DFT (r2SCAN) predicts that HfNb4Ir5 (P4/mmm) has a states at Fermi level with spin-orbit coupling of 0.74 per eV per atom and a cohesive energy with spin-orbit coupling of 6.97 eV/atom.
DFT (r2SCAN) gives BaSrCa6 (P-6m2) an elastic constant (C11) of 22.8 GPa, an elastic constant (C12) of 14.4 GPa, an elastic constant (C13) of 5.4 GPa, an elastic constant (C33) of 36.9 GPa and an elastic constant (C44) of 5.9 GPa.
r2SCAN+rVV10 gives C12H7CuF5N (P-1) a distance to the next valence band of 0.52 eV.
r2SCAN+rVV10 gives Cs2SiSe4 (C2/m) a mean Bader charge (Cs) of 0.81 e, a mean Bader charge (Si) of 2.25 e and a mean Bader charge (Se) of -0.97 e.
DFT (r2SCAN) gives barium niobium fluoride (Ba₃NbF₁₀) (Cmcm, No. 63) a bulk modulus of 68 GPa.
hybrid DFT (HSE06) gives O₄PTl₃ (P6₃, No. 173) a calculated band gap of 3.43 eV.
DFT (r2SCAN) predicts that Mg2Pd5Sn (Pbam) has a field gradient Vzz (Mg) of 0.35 ×10²¹ V/m², a field gradient's asymmetry (Mg) of 0.96, a quadrupole coupling size (Mg) of 1.71 MHz, a highest NQR line (Mg) of 0.455 MHz, a field gradient Vzz (Sn) of 6.71 ×10²¹ V/m² and a field gradient's asymmetry (Sn) of 0.53.
r2SCAN+rVV10 shifted to the HSE06 gap gives C₁₃H₁₉N₃O₂ (P2₁, No. 4) an onset of direct absorption at 1 per μm of 4.90 eV, a calculated onset above band gap of 0.05 eV, an onset of direct absorption at 10 per μm of 4.90 eV, a direct absorption at 589 nm of 0.00 per μm and an efficiency of an ideal solar cell 0.5 μm thick by direct absorption of 0.0 %.
DFT (r2SCAN) gives La₂Pt₄In₃ intermetallic (Cmce, No. 64) a reflectance (450 nm) of 46 %, a reflectance (550 nm) of 48 %, a reflectance (633 nm) of 53 % and a reflectance (650 nm) of 54 %.
DFT (r2SCAN) gives In₂Sn intermetallic (Fm-3m, No. 225) an energy of formation of 0.06 eV/atom.
r2SCAN+rVV10 shifted to the HSE06 gap gives C18H10BF2N3 (P-1) a refractive index at 589 nm (nearly perpendicular to the bc plane) of 1.59, a refractive index at 589 nm (at 17° from b) of 2.32 and a refractive index at 589 nm (at 26° from c) of 4.54.
r2SCAN+rVV10 predicts that AgBaSTe₂Y (Cmcm, No. 63) has a field gradient Vzz (Y) of 1.25 ×10²¹ V/m², a field gradient's asymmetry (Y) of 0.93, a field gradient Vzz (Te) of 11.6 ×10²¹ V/m², a field gradient's asymmetry (Te) of 0.12, a field gradient Vzz (S) of 4.17 ×10²¹ V/m² and a field gradient's asymmetry (S) of 0.52.
DFT (r2SCAN) predicts that LaYInAl intermetallic (F-43m, No. 216) has a permittivity at 633 nm (ε1) of -5.0 and a permittivity at 633 nm (ε2) of 26.
r2SCAN shifted to the HSE06 gap predicts that radium nickel nitride (Ra₂NiN₂) (I4/mmm, No. 139) has a calculated onset above band gap of 0.22 eV, an onset of direct absorption at 10 per μm of 2.32 eV, a direct absorption at 589 nm of 0.73 per μm and an efficiency of an ideal solar cell 0.5 μm thick by direct absorption of 19.3 %.
r2SCAN+rVV10 predicts that C₁₄H₂₂CoN₄O₁₀ (P-1, No. 2) has a shear modulus of 7.8 GPa, a Young's modulus of 20.5 GPa, a Poisson ratio of 0.31, a density of 1.74 g/cm³, a hydrostatic bulk modulus of 16.8 GPa and a universal anisotropy index of 1.9.
DFT (r2SCAN) gives scandium zinc silicide (ScZnSi) (Pnma, No. 62) a reflectance (450 nm) of 46 %, a reflectance (550 nm) of 48 %, a reflectance (633 nm) of 51 % and a reflectance (650 nm) of 52 %.